With DFT-LDA, we obtain for a Ge-on-Si substitution in rhombohedral Li$_4$Rh$_2$HgSi (R3m, no. 160) (substitution level 1/4) a substitution energy of 0.24 eV. With r2SCAN+SOC, we obtain for a Sb-on-Sn substitution (site 1 of 2) in orthorhombic Sn$_2$WMoS$_8$ (Pmm2, no. 25) (substitution level 1/4) (remark: doubtful: it includes the strain energy of another functional's geometry) a substitution energy of 0.31 eV. Calculations on Bi substituting for As (next to 1 Al and 3 Ga) in Ga2AlAs3 (Imm2) (under +0.75% of biaxial strain in the (001) plane, 1 in 15) with GGA-PBEsol yield a substitution energy of 1.14 eV. Calculations on an Ag-on-Cu substitution in orthorhombic Cu$_2$ZnO$_4$ (Fddd, no. 70) (substitution level 1/8) with GGA-PBE (remark: doubtful) yield a substitution energy of 1.37 eV. With GGA-PBEsol, we obtain for a C-on-N substitution in rhombohedral In$_2$NP (R3m, no. 160) (substitution level 1/7) a substitution energy of 1.87 eV. Calculations on an Al-on-Ge substitution (site 1 of 2) in monoclinic GeSi$_2$N$_4$ (Pm, no. 6) (substitution level 1/4) with GGA-PBE yield a substitution energy of -1.29 eV. With MACE-MPA-0 (machine-learned potential), we obtain for P substituting for O (site 2 of 3) in RhIr3O8 (Cmmm) (1 in 16) a substitution energy of 2.10 eV. Calculations on a Ga-on-Al substitution in trigonal Al$_2$Cu (P$\bar{3}$m1, no. 164) (+2% (0001) biaxial strain ({111} of the parent cubic lattice), 1 out of 18 replaced) with GGA-PBEsol (remark: doubtful) yield a substitution energy of 0.07 eV. Calculations on B substituting for C (next to 2 Hf and 4 Ta) in HfTa3C4 (Pm-3m) (1 in 16) with r²SCAN yield a substitution energy of 0.34 eV. Calculations on a Ga-on-Zn substitution (next to 1 Se and 3 Te) in triclinic CdZnSeTe (P1, no. 1) (substitution level 1/6) with r²SCAN yield a substitution energy of 1.13 eV. With r2SCAN+D3(BJ), we obtain for an Y-on-Th substitution in orthorhombic BaThBr$_6$ (Pmma, no. 51) (substitution level 1/4) a substitution energy of 2.21 eV. With DFT-LDA, we obtain for a Ba-on-Pb substitution in macedonite (PbTiO$_3$) (substitution level 1/6) (remark: doubtful: it includes the strain energy of another functional's geometry) a substitution energy of -4.72 eV. Calculations on a Zn-on-Ag substitution (9-fold site) in rhombohedral Ag$_5$O$_6$I (R$\bar{3}$c, no. 167) (substitution level 1/10) with MACE-MPA-0 (machine-learned potential) yield a substitution energy of -1.46 eV. Calculations on an Au-on-Ga substitution in trigonal SrGaAl$_2$Si (P$\bar{3}$m1, no. 164) (substitution level 1/8) with GGA-PBEsol (remark: doubtful: it includes the strain energy of another functional's geometry) yield a substitution energy of -0.69 eV. With SevenNet-0 (machine-learned potential), we obtain for a Si-on-As substitution (next to 3 Ga and 1 In) in orthorhombic InGa$_2$As$_3$ (Imm2, no. 44) (substitution level 1/15) a substitution energy of 0.84 eV. Calculations on Cl substituting for S (site 1 of 4) in Cd2Be3S4Te (Cm) (1 in 12) with GGA-PBE yield a substitution energy of 1.39 eV.